Calculated properties

HfVSi (I4/mmm, No. 139) was studied in DFT (r2SCAN), where its (ρλ)_max (worst transport axis) equals 27.3 ×10⁻¹⁶ Ω m².

Mg₈NiRh₂ (C2/m, No. 12) was studied in DFT (r2SCAN), where its (ρλ)_max (worst transport axis) equals 18.3 ×10⁻¹⁶ Ω m².